compound; space group; functional; vibrational free energy (50 K) [meV/atom]; vibrational free energy (100 K) [meV/atom]; vibrational free energy (200 K) [meV/atom]; vibrational free energy (298 K) [meV/atom]; vibrational free energy (600 K) [meV/atom]; vibrational free energy (1000 K) [meV/atom]
B10Na2O17Tl2; C2/c; DFT (r2SCAN); 114; 112; 103; 89; 19; -121
KSbSn; P63mc; r2SCAN+rVV10; 18; 10; -21; -63; -236; -526
La2Be2O5; C2/c; DFT (r2SCAN); 76; 74; 65; 50; -32; -194
CuMnSnS4; Imma; DFT (r2SCAN); 37; 34; 18; -8; -130; -351
NaO6ScSi2 pyroxene; -; DFT (r2SCAN); 87; 86; 80; 67; -4; -150
MnRh2S4; Fd-3m; DFT (r2SCAN); 46; 44; 33; 12; -92; -288
As3OSr3Ta; Pnma; r2SCAN+rVV10; 32; 27; 5; -27; -168; -413
1H-AlCaSi; -; DFT (r2SCAN); 41; 38; 23; -2; -119; -333
La4Ti3O12; R-3; DFT (r2SCAN); 60; 59; 48; 30; -63; -243
CeCs2La2S6; C2/m; r2SCAN+rVV10; 27; 21; -2; -36; -184; -440
AlIn2MoO6; R3; r2SCAN+U; 69; 68; 60; 46; -35; -196
CoS2 (cobalt disulfide); Pa-3; DFT (r2SCAN); 49; 48; 39; 20; -76; -262
Co(VO)2(PO4)2·4H2O; P-1; r2SCAN+U; 155; 154; 147; 136; 74; -53
hexagonal perovskite Ba3MgO9Ru2; -; DFT (r2SCAN); 58; 56; 45; 25; -72; -257
Bi13O20; I23; DFT (r2SCAN); 45; 41; 23; -3; -125; -345
AsErSe; Pnma; DFT (r2SCAN); 25; 20; -2; -35; -182; -436